Simulation summary

YbPb<sub>3</sub>, (111)-oriented film, ~8 Å thick, outermost Pb replaced by In by HISS (remark: doubtful) -> electronic DOS in a window of about ±0.2 eV centered on the Fermi energy 0.478 states/eV per atom
BaSr<sub>3</sub>Pd(100) slab (space group No. 107), 12.1 Å thick film by r2SCAN meta-GGA -> electronic DOS in a window of about ±0.2 eV centered on the Fermi energy 0.671 states/eV per atom
LiCaCoH<sub>6</sub>, (110)-oriented film, ~9 Å thick, outermost H replaced by Cl by vdW-DF2 -> electronic DOS in a window of about ±0.2 eV centered on the Fermi energy 0.104 states/eV per atom
ZrCoGe (space group P4/nmm), (100) surface, 9.5 Å film by WC -> electronic DOS in a window of about ±0.2 eV centered on the Fermi energy 0.706 states/eV per atom
V<sub>2</sub>O<sub>3</sub>(11-20) slab (space group No. 148), 4.8 Å thick film by DFT (PBEsol) -> electronic DOS in a window of about ±0.2 eV centered on the Fermi energy 0.472 states/eV per atom, largest atomic spin magnetic moment 1.325 μB
TaW<sub>4</sub>Mo<sub>5</sub>(101) slab (space group No. 123), 9.3 Å thick film by DFT (PBEsol) (remark: doubtful) -> electronic DOS in a window of about ±0.2 eV centered on the Fermi energy 0.788 states/eV per atom
La3Mn2N5 (space group Immm) by DFT-LDA (remark: not the ground state) -> electronic DOS in a window of about ±0.2 eV centered on the Fermi energy 0.500 states/eV per atom, spin polarization around the Fermi energy 45.22 %, largest atomic spin magnetic moment 2.204 μB
FeNiTe (space group P-3m1), sheet, 1 layer by r2SCAN+rVV10 -> electronic DOS in a window of about ±0.2 eV centered on the Fermi energy 0.557 states/eV per atom, spin polarization around the Fermi energy -4.17 %
Pd3Te2 (space group Cmcm) by BEEF-vdW -> electronic DOS in a window of about ±0.2 eV centered on the Fermi energy 0.606 states/eV per atom
VCo<sub>4</sub>Ga<sub>3</sub>, (100)-oriented film, around 8 Å thick, {110} surface in the parent cubic setting, substitutional Ir on the outermost Co sites by DFT-LDA -> electronic DOS in a window of about ±0.2 eV centered on the Fermi energy 0.534 states/eV per atom
NiAs-type NbS(10-10) slab, 16.9 Å thick film by HSE12s -> electronic DOS in a window of about ±0.2 eV centered on the Fermi energy 0.479 states/eV per atom
CrRh<sub>3</sub>(11-20) slab (space group No. 187), 4.0 Å thick film by DFT (PBEsol) -> electronic DOS in a window of about ±0.2 eV centered on the Fermi energy 1.524 states/eV per atom
UReB4 (space group Cmmm), (010) surface, 4.6 Å film by DFT (PBEsol) -> electronic DOS in a window of about ±0.2 eV centered on the Fermi energy 0.769 states/eV per atom
SrYGa<sub>4</sub> (space group No. 119) by HSE06 hybrid DFT -> electronic DOS in a window of about ±0.2 eV centered on the Fermi energy 0.455 states/eV per atom
CaLaPdAu (space group No. 216) by HSE06 hybrid DFT -> electronic DOS in a window of about ±0.2 eV centered on the Fermi energy 0.507 states/eV per atom, mean Fermi speed 6.704 10⁵ m/s
Ni<sub>2</sub>AgIn(10-10) slab (space group No. 164), 14.6 Å thick film by DFT (PBEsol) -> electronic DOS in a window of about ±0.2 eV centered on the Fermi energy 0.722 states/eV per atom